crystal & system & theory & remark & result \\
\hline
an interstitial H2 molecule in amorphous In-Ga-Zn oxide (In:Ga:Zn = 1:1:2) & mean over sites beside voids & DD-PBE0 + transition-state theory with r2SCAN prefactors & a learned potential made the glass; not checked against measurements & log10 of the lowest-energy-barrier H₂ hop rate per second at 100 °C (charge 0) 0.0; log10 of the lowest-energy-barrier H₂ hop rate per second at 250 °C (charge 0) 3.5; log10 of the lowest-energy-barrier H₂ hop rate per second at 400 °C (charge 0) 5.5 \\
interstitial H₂ molecule in a-InGaZnO of composition In:Ga:Zn = 2:3:1 & sites beside voids, averaged & HSE06 (relaxed in HSE06) + transition-state theory with r2SCAN prefactors & a learned potential made the glass; not checked against measurements & common logarithm of the H₂ → M–H + hydroxyl hop rate per second over the lowest barrier, q = 0, 100 °C 4.1; common logarithm of the H₂ → M–H + hydroxyl hop rate per second over the lowest barrier, q = 0, 250 °C 6.3; common logarithm of the H₂ → M–H + hydroxyl hop rate per second over the lowest barrier, q = 0, 400 °C 7.5 \\
O vacancy with two H inside, in amorphous InGaO (cation ratio In:Ga = 3:1) & averaged across sites & HSE06 + transition-state theory with r2SCAN prefactors & a learned potential made the glass; not checked against measurements; in r2SCAN it would probably ionise first at some sites & log10 of the hop rate (s⁻¹) for the lowest-barrier H jump between metal atoms, charge state 0, 100 °C 2.9; log10 of the hop rate (s⁻¹) for the lowest-barrier H jump between metal atoms, charge state 0, 250 °C 5.8; log10 of the hop rate (s⁻¹) for the lowest-barrier H jump between metal atoms, charge state 0, 400 °C 7.5 \\
missing oxygen atom in amorphous In-Ga-Zn oxide with In, Ga and Zn in the atomic ratio 1:1:4 & averaged across sites & DD-PBE0 + transition-state theory with r2SCAN prefactors & a learned potential made the glass; not checked against measurements & log₁₀ Γv (Γv in s⁻¹), minimum-barrier vacancy hop, charge +2, T = 100 °C 4.5; log₁₀ Γv (Γv in s⁻¹), minimum-barrier vacancy hop, charge +2, T = 250 °C 7.0; log₁₀ Γv (Γv in s⁻¹), minimum-barrier vacancy hop, charge +2, T = 400 °C 8.4 \\
interstitial H in amorphous In-Ga-Zn oxide (In:Ga:Zn = 4:1:1) & mean over sites & DD-PBE0 + transition-state theory with r2SCAN prefactors & a learned potential made the glass; not checked against measurements & log10 of the proton hop rate (s⁻¹) to another O, lowest-barrier hop, charge state +1, 100 °C 6.5; log10 of the proton hop rate (s⁻¹) to another O, lowest-barrier hop, charge state +1, 250 °C 8.4; log10 of the proton hop rate (s⁻¹) to another O, lowest-barrier hop, charge state +1, 400 °C 9.4 \\
interstitial H₂ in amorphous In-Ga-O (In:Ga = 2:1) & sites beside voids, averaged & HSE06 + transition-state theory with r2SCAN prefactors & a learned potential made the glass; not checked against measurements & log10 of the lowest-energy-barrier H₂ hop rate per second at 100 °C (charge 0) -4.1; log10 of the lowest-energy-barrier H₂ hop rate per second at 250 °C (charge 0) 0.6; log10 of the lowest-energy-barrier H₂ hop rate per second at 400 °C (charge 0) 3.2 \\
interstitial H₂ molecule in a-InGaZnO of composition In:Ga:Zn = 3:2:1 & sites beside voids, averaged & HSE06 (relaxed in HSE06) + transition-state theory with r2SCAN prefactors & a learned potential made the glass; not checked against measurements & log10 of the lowest-energy-barrier H₂ hop rate per second at 100 °C (charge 0) -3.2; log10 of the lowest-energy-barrier H₂ hop rate per second at 250 °C (charge 0) 1.2; log10 of the lowest-energy-barrier H₂ hop rate per second at 400 °C (charge 0) 3.6 \\
V_O-2H complex in a-InGaZnO with In:Ga:Zn = 1:2:1 & averaged across sites & HISS + transition-state theory with r2SCAN prefactors & a learned potential made the glass; not checked against measurements & decimal logarithm of the per-second rate of the lowest-barrier step from two metal-bonded H to one metal-bonded H plus a hydroxyl group at 100 °C, charge 0 -4.1; decimal logarithm of the per-second rate of the lowest-barrier step from two metal-bonded H to one metal-bonded H plus a hydroxyl group at 250 °C, charge 0 0.7; decimal logarithm of the per-second rate of the lowest-barrier step from two metal-bonded H to one metal-bonded H plus a hydroxyl group at 400 °C, charge 0 3.4 \\
amorphous indium zinc oxide (In:Zn = 1:5 in atomic ratio) with interstitial hydrogen & averaged across sites & HISS + transition-state theory with r2SCAN prefactors & a learned potential made the glass; not checked against measurements; in r2SCAN it would probably ionise first at some sites; a larger cell would probably lower r2SCAN's barrier at some sites & log10 of the hop rate (s⁻¹) for the lowest-barrier H jump between metal atoms, charge state -1, 100 °C -1.1; log10 of the hop rate (s⁻¹) for the lowest-barrier H jump between metal atoms, charge state -1, 250 °C 3.0; log10 of the hop rate (s⁻¹) for the lowest-barrier H jump between metal atoms, charge state -1, 400 °C 5.3 \\
O vacancy with two H inside, in amorphous InGaO (cation ratio In:Ga = 1:5) & averaged across sites & HISS + transition-state theory with r2SCAN prefactors & a learned potential made the glass; not checked against measurements & decimal logarithm of the per-second rate of the lowest-barrier step from two metal-bonded H to one metal-bonded H plus a hydroxyl group at 100 °C, charge 0 -3.7; decimal logarithm of the per-second rate of the lowest-barrier step from two metal-bonded H to one metal-bonded H plus a hydroxyl group at 250 °C, charge 0 1.1; decimal logarithm of the per-second rate of the lowest-barrier step from two metal-bonded H to one metal-bonded H plus a hydroxyl group at 400 °C, charge 0 3.8 \\
interstitial H in amorphous In-Ga oxide (In:Ga = 1:2) & mean over sites & r2SCAN + transition-state theory & a learned potential made the glass; not checked against measurements; in r2SCAN it would probably ionise first at some sites & log10 of the hop rate (s⁻¹) for the lowest-barrier H jump between metal atoms, charge state -1, 100 °C 1.0; log10 of the hop rate (s⁻¹) for the lowest-barrier H jump between metal atoms, charge state -1, 250 °C 4.4; log10 of the hop rate (s⁻¹) for the lowest-barrier H jump between metal atoms, charge state -1, 400 °C 6.3 \\
an O vacancy holding two H in amorphous In2O3 & mean over sites & r2SCAN + transition-state theory & a learned potential made the glass; not checked against measurements; in r2SCAN it would probably ionise first at some sites & decimal logarithm of the per-second rate of the lowest-barrier step from two metal-bonded H to one metal-bonded H plus a hydroxyl group at 100 °C, charge 0 -1.9; decimal logarithm of the per-second rate of the lowest-barrier step from two metal-bonded H to one metal-bonded H plus a hydroxyl group at 250 °C, charge 0 2.4; decimal logarithm of the per-second rate of the lowest-barrier step from two metal-bonded H to one metal-bonded H plus a hydroxyl group at 400 °C, charge 0 4.9 \\
amorphous gallium zinc oxide (Ga:Zn = 5:1 in atomic ratio) with interstitial hydrogen & averaged across sites & HSE06 (relaxed in HSE06) + transition-state theory with r2SCAN prefactors & a learned potential made the glass; not checked against measurements & log10 k_hop(100 °C) in s⁻¹, minimum-Ea transfer of H from a metal cation to a lattice oxygen giving OH, charge state -1 -3.0; log10 k_hop(250 °C) in s⁻¹, minimum-Ea transfer of H from a metal cation to a lattice oxygen giving OH, charge state -1 1.6; log10 k_hop(400 °C) in s⁻¹, minimum-Ea transfer of H from a metal cation to a lattice oxygen giving OH, charge state -1 4.3 \\
O vacancy trapping two H in amorphous InGaZnO₄ prepared by cooling at 3 K/ps & averaged across sites & HSE06 (relaxed in HSE06) + transition-state theory with r2SCAN prefactors & a learned potential made the glass; not checked against measurements; in r2SCAN it would probably ionise first at some sites & log10 of the hop rate (s⁻¹) for the lowest-barrier H jump between metal atoms, charge state 0, 100 °C 3.2; log10 of the hop rate (s⁻¹) for the lowest-barrier H jump between metal atoms, charge state 0, 250 °C 6.1; log10 of the hop rate (s⁻¹) for the lowest-barrier H jump between metal atoms, charge state 0, 400 °C 7.7 \\
an interstitial H2 molecule in amorphous In-Ga-Zn oxide (In:Ga:Zn = 1:3:2) & mean over sites beside voids & HSE06 + transition-state theory with r2SCAN prefactors & a learned potential made the glass; not checked against measurements & common logarithm of the H₂ → M–H + hydroxyl hop rate per second over the lowest barrier, q = 0, 100 °C 2.4; common logarithm of the H₂ → M–H + hydroxyl hop rate per second over the lowest barrier, q = 0, 250 °C 5.2; common logarithm of the H₂ → M–H + hydroxyl hop rate per second over the lowest barrier, q = 0, 400 °C 6.6 \\
amorphous indium zinc oxide (In:Zn = 1:1 in atomic ratio) with interstitial hydrogen & averaged across sites & HISS + transition-state theory with r2SCAN prefactors & a learned potential made the glass; not checked against measurements; in r2SCAN it would probably ionise first at some sites; a larger cell would probably lower r2SCAN's barrier at some sites & log10 of the hop rate (s⁻¹) for the lowest-barrier H jump between metal atoms, charge state -1, 100 °C 1.5; log10 of the hop rate (s⁻¹) for the lowest-barrier H jump between metal atoms, charge state -1, 250 °C 4.8; log10 of the hop rate (s⁻¹) for the lowest-barrier H jump between metal atoms, charge state -1, 400 °C 6.5 \\